Calculated properties

Calculations on cubic ZrRhZnAl (F-43m) with r2SCAN yield a shortest Rh–Al distance of 2.74 Å, a shortest Zn–Al distance of 2.74 Å and a shortest Zr–Rh distance of 2.74 Å.
With r2SCAN, we obtain for orthorhombic Pd4GeAs (Pnma) an average Pd Bader charge of -0.13 e, an average Ge Bader charge of 0.46 e and an average As Bader charge of 0.07 e.
Calculations on C14H6N2O4 (P-1) with r2SCAN+rVV10 yield a shortest H–N distance of 1.03 Å, a shortest C–H distance of 1.08 Å, a shortest C–O distance of 1.22 Å and a C–C nearest-neighbor distance of 1.38 Å.
With r2SCAN, we obtain for MgHfCuIn (P4mm) a D(E_F) of 0.58 per eV per atom.
With r2SCAN+U+rVV10, we obtain for monoclinic NaMnInCl4 (P21/m) an E above hull of 86 meV/atom and a mass density of 2.96 g/cm^3.
With r2SCAN, we obtain for hexagonal NbAs (P-6m2) an average Nb Bader charge of 1.11 e and an average As Bader charge of -1.11 e.
Calculations on tetragonal Y2NiCu3Al4 (P-4m2) with r2SCAN yield a worst-axis ρ_0λ of 15.3 ×10⁻¹⁶ Ω m².
With r2SCAN+U, we obtain for cubic Sr2CoTaO6 (Fm-3m) a 11 component of the elastic stiffness tensor in Voigt notation of 372 GPa, a 12 component of the elastic stiffness tensor in Voigt notation of 100 GPa and a 44 component of the elastic stiffness tensor in Voigt notation of 113 GPa.